DFT results

MgO3Zn2 (Cm) (Cm configuration, 39% heteroatomic pairs) was studied in rigid-ion Morse (force field), where its total energy minus that of the Cm configuration in which 44% of pairs are unlike equals -0.040 meV atom⁻¹.

Within PBEsol, Al2GaN3 (Cm) (Cm configuration, 50% heteroatomic pairs) is found to have a total energy minus that of the Cm configuration in which 44% of pairs are unlike of -1.630 meV atom⁻¹.